DFT results

Q: What does rev-vdW-DF2 give for SiCl on Si-terminated tetragonal MoSi2(112) with 14.5 preadsorbed O atoms per nm² (1.24 nm² of surface per periodic cell) (remark: the surface itself rearranges; the layer rearranges into a higher form than its reference, and a lower one may exist; the layer has a lower arrangement that the search missed; may include a further rebuilding of the surface)?
A: The q_Bader(ads) is 0.11 e, the adsorption-induced work function shift Δφ is -0.14 eV and the harmonic ν_max of the adsorbate is 483 cm⁻¹.

Q: What does rev-vdW-DF2 give for the band of the antisymmetric Mo-Cl stretch of Cl bonded to Mo (the lower in wavenumber of 2 such; one mode per cell) at the reacting site before the step O-MoCl4* + NH3 → O-MoCl3(NH2)* + HCl (earlier: MoCl5 binds at O-H and loses Cl as HCl) on α-cristobalite SiO2(101) with 4.9 single silanols per nm² (1.6 nm² cell)?
A: The average interatomic distance in the bonds that stretch is 2.298 Å.

Q: What does DFT (r2SCAN) give for a Zn atom (bonded to 5 O; 3.97 Å from the defect) at an O vacancy (charge 0; the missing O was bonded to 2 In and 1 Ga; nearest metals In at 1.7 Å, In at 2.1 Å, Ga at 2.4 Å, Ga at 3.1 Å and Ga at 3.4 Å) in a-InGaZnO4 (cooling rate 270 K/ps) (remark: not checked against measurements; a learned potential made the glass; the structure isn't a minimum in HSE06; with the core hole its sign may differ)?
A: The Zn 1s BE shift (initial state only) vs. mean Zn BE of the defect-free film is 0.37 eV and the Zn 1s binding energy shift without final-state effects, relative to the same atom in the absence of the defect is -0.04 eV.

Task: estimate the DFT (r2SCAN) result for a Ga atom (neighbours O at 1.85, 1.88 and 1.89 Å; nearest metal Zn at 2.91 Å; 1.8 Å from the defect) with the most spin in its sphere at an O vacancy (charge +1; the missing O was bonded to 2 Ga and 2 Zn; nearest metals Ga at 1.8 Å, Zn at 2.0 Å, Zn at 2.2 Å, Ga at 2.3 Å and Ga at 3.2 Å) in amorphous Ga-Zn oxide (Ga:Zn = 5:1) (remark: not checked against measurements; a learned potential made the glass; this method's Ga and In couplings were 30 to 70% too small in two measured radicals; the isotropic part lacks core polarization; this form is never the stable one in HSE06).
Answer: isotropic ⁶⁹Ga hyperfine interaction A_iso 2558 MHz, ⁶⁹Ga hyperfine tensor principal component with the smallest absolute value 2495 MHz, ⁶⁹Ga hyperfine principal value (intermediate in magnitude) 2499 MHz and ⁶⁹Ga hyperfine tensor eigenvalue of greatest magnitude 2681 MHz

Task: estimate the ωB97M-V/SMD//B3LYP-D4 result for the transition state in the aqueous cleavage of the Ge-Si bond of Ge(OSiH3)(SiH3)2-SiH3 (a cluster model of SiGe under its native oxide) by water (3 further explicit waters, in pure water, direct path with no adduct; at this point: Ge-O forms, Ge-Si breaks and H transfer).
Answer: WBI of the Ge–Si bond to the leaving group 0.08, IAO atomic charge at the Ge centre 0.78 e, leaving Si atom charge (IAO) -0.18 e and Wiberg index for the partially formed Ge-O bond 0.56

Q: What does rev-vdW-DF2 give for layer of Al adatoms on the (211) surface of Rh (1.07 nm² of surface per periodic cell)?
A: The Φ at 7.5 adsorbates per nm² is 4.51 eV, the average Bader charge per adsorbate at a coverage of 7.5 nm⁻² is 1.27 e, the Φ at 11.2 adsorbates per nm² is 4.43 eV, the average Bader charge per adsorbate at a coverage of 11.2 nm⁻² is 1.16 e, the Φ at 15.0 adsorbates per nm² is 4.48 eV and the average Bader charge per adsorbate at a coverage of 15.0 nm⁻² is 1.04 e.

Q: What does rev-vdW-DF2 give for the reaction Ru(EtCp)(dmpd)* → Ru(EtCp)* + dmpd* on Ru(0001) precovered with 10.1 H per nm² (1.59 nm² cell, dmpd: 2,4-dimethylpentadienyl) (remark: this method missed its lab check on clean surfaces' barriers; the search may have missed a lower arrangement of the layer; any barrier to entering the layer is left out; only an estimate, as no saddle converged; further bonds break past the saddle)?
A: The apparent activation energy relative to the gas-phase reactant is -0.63 eV.

Task: estimate the r2SCAN with HSE06 band edges result for a Mg_i center in orthorhombic Ta3N5 (at Δμ(Mg) = -1.96 eV vs. the element) (remark: a lower state may be missing; not checked against measurements).
Answer: E_form at the VBM (q = +2) -2.77 eV and defect formation energy at mid-gap -0.50 eV